DFT results

[r2SCAN ΔSCF on r2SCAN+rVV10 geometries] fluorinated monoclinic HfO2(-111), with 18.3 F per nm², surface Hf atom (bonded to 5 F and 3 O; 2.1 Å below the adsorbate-free surface's top heavy atom) beside reacted HfI4 (split into HfI3 (on F) and I (on Hf)), coverage 0.76 per nm² (remark: its lab check passed, but had no case like this; the surface is metastable, as it has a lower form; other products may be lower; less sure for a transition metal in a compound): core-level Hf 4f7/2 binding-energy shift (relative to the substrate's own line) = 0.43 eV, initial-state part of the Hf 4f7/2 shift (relative to the substrate's own line) = 0.07 eV, final-state (screening) part of the Hf 4f7/2 shift (relative to the substrate's own line) = 0.36 eV
[PBEsol ΔSCF on r2SCAN+rVV10 geometries] amorphous SiO₂ bearing 4.1 silicon-bound CH₃ groups per square nanometer, Hf atom (in a molecule with no bond to the surface; bonded to O and 11 C) of intact adsorbed Hf(MeCp)2Me(OMe), areal coverage of 0.69 per square nanometer (remark: not checked against measurements; one small patch, and a learned potential made the glass; less sure for a transition metal in a compound): core-level Hf 4f7/2 binding-energy shift (relative to Hf bonded to O and 11 C in gaseous Hf(MeCp)2Me(OMe)) = -0.77 eV